Simulation summary

BaScSn (space group P4/nmm) | HSE06 | enthalpy of formation -0.65 eV atom⁻¹
Sr4Br3Cl5 (space group Pm) | r2SCAN | enthalpy of formation -2.72 eV atom⁻¹
LaPtSbO6 (space group #149) | HSE06 | enthalpy of formation -1.88 eV atom⁻¹
ZrIn2Ga (space group #123) | PET-OMAD-S (machine-learned potential) | enthalpy of formation -0.33 eV atom⁻¹
Ti2ZrNi4Sb4 (space group #121) | PBEsol | enthalpy of formation -0.62 eV atom⁻¹
Ba2AgAu (space group P3m1) | WC | enthalpy of formation -0.16 eV atom⁻¹
TaS2H (space group R3m) | RPA@r2SCAN | enthalpy of formation -1.04 eV atom⁻¹
Sr2GeAl7 (space group #115) | HSE06 (remark: doubtful: it includes the strain energy of another functional's geometry) | enthalpy of formation -0.24 eV atom⁻¹
half-Heusler YNiSb | r2SCAN | enthalpy of formation -1.00 eV atom⁻¹
cadmium metavanadate (space group #38) | SOGGA | enthalpy of formation -2.01 eV atom⁻¹
Na2In2S3Se (space group #5) | PBEsol | enthalpy of formation -0.85 eV atom⁻¹
Ti2NbGe3 (space group #187) | HSE06 (remark: doubtful: it includes the strain energy of another functional's geometry) | enthalpy of formation -0.41 eV atom⁻¹
Zn4SSeTe2 (space group R3m) | LDA (remark: doubtful: it includes the strain energy of another functional's geometry) | enthalpy of formation -0.53 eV atom⁻¹
MgZn3S3Se (space group #156) | r2SCAN | enthalpy of formation -1.11 eV atom⁻¹
SbCl2Br (space group #1) | LDA | enthalpy of formation -0.95 eV atom⁻¹
K2HOCl (space group P21/m) | r2SCAN+D3(BJ) (remark: doubtful: it includes the strain energy of another functional's geometry) | enthalpy of formation -1.80 eV atom⁻¹